Simulation summary

crystal & case & method & remark & result \\
\hline
amorphous ternary oxide containing indium and zinc in a mole ratio of 2 to 1 & In atom (bonded to 5 O; 2.96 Å from the defect) at an O vacancy (charge 0; the missing O was bonded to 3 In and 1 Zn; nearest metals In at 2.0 Å, In at 2.1 Å, In at 2.5 Å, Zn at 2.8 Å and In at 3.0 Å) & HSE06 on r²SCAN geometries & such values missed their lab check, which had only other elements; a learned potential made the glass; it may ionize in a larger cell & ¹¹⁵In quadrupole coupling C_Q (eQV_zz/h) -223 MHz \\
amorphous InGaZnO_x (In/Ga/Zn molar ratio 4/1/1) & In atom (bonded to 5 O; 3.08 Å from the defect) at an O vacancy holding one H (charge +1; as H on metal; the missing O was bonded to 3 In; nearest metals In at 2.1 Å, In at 2.3 Å, In at 2.5 Å, In at 3.1 Å and In at 3.2 Å) & r2SCAN & such values missed their lab check, which had only other elements; a learned potential made the glass & ¹¹⁵In quadrupole coupling C_Q (eQV_zz/h) 327 MHz; quadrupolar asymmetry parameter ηQ 0.45 \\
amorphous ternary oxide containing indium and gallium in a mole ratio of 1 to 5 & In atom (neighbours O at 2.05, 2.11, 2.11, 2.11 and 2.25 Å; nearest metal Ga at 2.97 Å; 2.6 Å from the defect) at interstitial H (charge +1; as a hydroxyl; nearest metals Ga at 2.5 Å, In at 2.6 Å, Ga at 2.6 Å, In at 2.6 Å and Ga at 2.7 Å) & r2SCAN & such values missed their lab check, which had only other elements; a learned potential made the glass & ¹¹⁵In quadrupole coupling C_Q (eQV_zz/h) 188 MHz; quadrupolar asymmetry parameter ηQ 0.72 \\
amorphous InGaZnO_x (In/Ga/Zn molar ratio 3/1/1) & In atom (bonded to 5 O at 2.04 to 2.21 Å), defect-free, melt-quenched sample 8 & HSE06 on r²SCAN geometries & such values missed their lab check, which had only other elements; a learned potential made the glass & ¹¹⁵In quadrupole coupling C_Q (eQV_zz/h) 93 MHz \\
amorphous InGaZnO_x (In/Ga/Zn molar ratio 3/2/1) & In atom (bonded to 5 O; to 6 O without the defect; 2.10 Å from the defect) at an O vacancy (charge 0; the missing O was bonded to 3 In and 1 Zn; nearest metals In at 1.9 Å, Zn at 1.9 Å, In at 2.1 Å, In at 3.2 Å and Zn at 3.5 Å) & r2SCAN & such values missed their lab check, which had only other elements; a learned potential made the glass; it may ionize in a larger cell & ¹¹⁵In quadrupole coupling C_Q (eQV_zz/h) 148 MHz; quadrupolar asymmetry parameter ηQ 0.76 \\
amorphous ternary oxide containing indium and gallium in a mole ratio of 1 to 1 & In atom (with a share of the trapped electrons; neighbours O at 2.02, 2.09 and 2.23 Å; nearest metal Ga at 2.69 Å; 1.57 Å from the defect) at an O vacancy holding one H (charge -1; as H on metal; the missing O was bonded to 3 In and 1 Ga; nearest metals In at 1.6 Å, Ga at 1.7 Å, In at 2.4 Å, In at 2.4 Å and Ga at 3.6 Å) & r2SCAN & such values missed their lab check, which had only other elements; a learned potential made the glass; metals trap two of the electrons, and in HSE06 such forms are almost never as stable as charge +1 & ¹¹⁵In quadrupole coupling C_Q (eQV_zz/h) 373 MHz; quadrupolar asymmetry parameter ηQ 0.77 \\
amorphous In-Ga-Zn oxide (In:Ga:Zn = 5:1:6) & In atom (bonded to 5 O at 2.01 to 2.22 Å), defect-free, quenched sample 5 & r2SCAN & such values missed their lab check, which had only other elements; a learned potential made the glass & ¹¹⁵In quadrupole coupling C_Q (eQV_zz/h) 212 MHz; quadrupolar asymmetry parameter ηQ 0.76 \\
amorphous InGaZnO_x (In/Ga/Zn molar ratio 2/3/1) & In atom (bonded to 5 O; 3.99 Å from the defect) at an O vacancy (charge 0; the missing O was bonded to 2 Ga and 1 Zn; nearest metals Ga at 1.5 Å, Zn at 1.8 Å, In at 2.5 Å, Ga at 3.0 Å and Zn at 3.2 Å) & r2SCAN & such values missed their lab check, which had only other elements; a learned potential made the glass & ¹¹⁵In quadrupole coupling C_Q (eQV_zz/h) -355 MHz; quadrupolar asymmetry parameter ηQ 0.89 \\
amorphous InGaZnO_x (In/Ga/Zn molar ratio 5/1/3) & In atom (bonded to 6 O; 2.56 Å from the defect) at an O vacancy (charge +2; the missing O was bonded to 3 In and 1 Zn; nearest metals Zn at 2.2 Å, In at 2.4 Å, In at 2.5 Å, In at 2.6 Å and In at 3.0 Å) & HSE06 on r²SCAN geometries & such values missed their lab check, which had only other elements; a learned potential made the glass & ¹¹⁵In quadrupole coupling C_Q (eQV_zz/h) 188 MHz \\
amorphous ternary oxide containing indium and gallium in a mole ratio of 2 to 1 & In atom (bonded to 7 O at 2.13 to 2.65 Å), defect-free, melt-quenched sample 4 & HSE06 on r²SCAN geometries & such values missed their lab check, which had only other elements; a learned potential made the glass & ¹¹⁵In quadrupole coupling C_Q (eQV_zz/h) -148 MHz \\
In2O3 with an amorphous structure & In atom (bonded to 5 O at 2.05 to 2.28 Å) (the lower in coupling of 2 such), defect-free, melt-quenched sample 5 & r2SCAN & such values missed their lab check, which had only other elements; a learned potential made the glass & ¹¹⁵In quadrupole coupling C_Q (eQV_zz/h) -150 MHz; quadrupolar asymmetry parameter ηQ 0.64 \\
amorphous InGaZnO_x (In/Ga/Zn molar ratio 2/1/1) & In atom (bonded to 6 O at 2.11 to 2.25 Å), defect-free, melt-quenched sample 8 & r2SCAN & such values missed their lab check, which had only other elements; a learned potential made the glass & ¹¹⁵In quadrupole coupling C_Q (eQV_zz/h) 102 MHz; quadrupolar asymmetry parameter ηQ 0.88 \\
amorphous InGaZnO_x (In/Ga/Zn molar ratio 1/4/1) & In atom (bonded to 5 O at 2.00 to 2.39 Å), defect-free, melt-quenched sample 3 & r2SCAN & such values missed their lab check, which had only other elements; a learned potential made the glass & ¹¹⁵In quadrupole coupling C_Q (eQV_zz/h) -286 MHz; quadrupolar asymmetry parameter ηQ 0.39 \\
amorphous ternary oxide containing indium and zinc in a mole ratio of 5 to 1 & In atom (neighbours O at 2.11, 2.12, 2.13, 2.24, 2.26 and 2.34 Å; nearest metal Zn at 2.94 Å; 2.69 Å from the defect) at interstitial H (charge +1; as a hydroxyl; nearest metals Zn at 2.5 Å, Zn at 2.5 Å, In at 2.7 Å, In at 2.7 Å and In at 2.8 Å) & HSE06 on r²SCAN geometries & such values missed their lab check, which had only other elements; a learned potential made the glass & ¹¹⁵In quadrupole coupling C_Q (eQV_zz/h) -163 MHz; quadrupolar asymmetry parameter ηQ 0.61 \\
amorphous In-Ga-Zn oxide (In:Ga:Zn = 2:1:3) & In atom (neighbours O at 2.04, 2.15, 2.22 and 2.24 Å; H at 1.78 Å; nearest metal Ga at 3.07 Å; 1.78 Å from the defect) at an O vacancy holding one H (charge -1; as H on metal; the missing O was bonded to 2 In and 1 Ga; nearest metals In at 1.9 Å, Ga at 1.9 Å, In at 2.4 Å, Zn at 2.6 Å and Zn at 3.3 Å) & HSE06 on r²SCAN geometries & such values missed their lab check, which had only other elements; a learned potential made the glass; it may ionize in a larger cell; metals trap two of the electrons, and in HSE06 such forms are almost never as stable as charge +1; the sign means little, as η is near 1 & ¹¹⁵In quadrupole coupling C_Q (eQV_zz/h) -280 MHz; quadrupolar asymmetry parameter ηQ 0.97 \\
amorphous InGaZnO_x (In/Ga/Zn molar ratio 1/3/6) & In atom (bonded to 5 O and 1 H; to 6 O without the defect; 2.09 Å from the defect) at an O vacancy holding two H (charge +2; as one H on metal and a hydroxyl; the missing O was bonded to 3 In and 1 Zn; nearest metals In at 2.2 Å, In at 2.4 Å, Zn at 2.5 Å, In at 3.1 Å and In at 3.2 Å) & LAK on r²SCAN geometries & such values missed their lab check, which had only other elements; a learned potential made the glass & ¹¹⁵In quadrupole coupling C_Q (eQV_zz/h) 209 MHz \\
amorphous InGaZnO_x (In/Ga/Zn molar ratio 1/1/4) & In atom (bonded to 5 O at 2.07 to 2.19 Å), defect-free, melt-quenched sample 5 & r2SCAN & such values missed their lab check, which had only other elements; a learned potential made the glass & ¹¹⁵In quadrupole coupling C_Q (eQV_zz/h) 94 MHz; quadrupolar asymmetry parameter ηQ 0.76 \\
amorphous InGaZnO_x (In/Ga/Zn molar ratio 10/1/1) & In atom (with a share of the trapped electrons; neighbours O at 2.16, 2.21, 2.21 and 2.35 Å; nearest metal In at 3.00 Å; 1.96 Å from the defect) at an O vacancy (charge 0; the missing O was bonded to 4 In; nearest metals In at 1.7 Å, In at 2.0 Å, In at 2.5 Å, In at 2.9 Å and Zn at 3.7 Å) & LAK on r²SCAN geometries & such values missed their lab check, which had only other elements; a learned potential made the glass; the sign means little, as η is near 1 & ¹¹⁵In quadrupole coupling C_Q (eQV_zz/h) -276 MHz; quadrupolar asymmetry parameter ηQ 0.95 \\
amorphous ternary oxide containing indium and gallium in a mole ratio of 3 to 1 & In atom (bonded to 7 O at 2.18 to 2.58 Å), defect-free, melt-quenched sample 7 & r2SCAN & such values missed their lab check, which had only other elements; a learned potential made the glass & ¹¹⁵In quadrupole coupling C_Q (eQV_zz/h) 122 MHz; quadrupolar asymmetry parameter ηQ 0.29 \\
amorphous In-Zn oxide (In:Zn = 1:3) & In atom (bonded to 5 O at 2.11 to 2.20 Å), defect-free, quenched sample 6 & HSE06 on r²SCAN geometries & such values missed their lab check, which had only other elements; a learned potential made the glass & ¹¹⁵In quadrupole coupling C_Q (eQV_zz/h) 179 MHz \\
amorphous InGaZnO_x (In/Ga/Zn molar ratio 1/1/2) & In atom (bonded to 6 O; 2.44 Å from the defect) at an O vacancy (charge +2; the missing O was bonded to 4 In; nearest metals In at 2.3 Å, In at 2.4 Å, In at 2.4 Å, Zn at 2.8 Å and In at 3.3 Å) & LAK on r²SCAN geometries & such values missed their lab check, which had only other elements; a learned potential made the glass; includes a lasting rearrangement of the glass; the sign means little, as η is near 1 & ¹¹⁵In quadrupole coupling C_Q (eQV_zz/h) -220 MHz \\
InGaZnO4 with an amorphous structure & In atom (bonded to 5 O; 3.45 Å from the defect) at an O vacancy with one H 2.1 Å away (charge -1; as H on metal; the missing O was bonded to 1 Ga and 2 Zn; the metals nearest to the vacant site are Zn at 1.4 Å, Ga at 1.6 Å, Zn at 2.8 Å, Zn at 3.4 Å and Zn at 3.6 Å) & HSE06 on r²SCAN geometries & such values missed their lab check, which had only other elements; a learned potential made the glass; metals trap two of the electrons, and in HSE06 such forms are almost never as stable as charge +1 & ¹¹⁵In quadrupole coupling C_Q (eQV_zz/h) -214 MHz \\